First-principles data

Calculations on CdGeO4SnZn [Pm, #6] with MACE-MPA-0 (machine-learned potential) (remark: doubtful: the cell and its end members may not have kept one structure) yield an energy of mixing from CdSn2ZnO4 and CdGe2ZnO4 in the Pm structure of 34.88 meV/atom.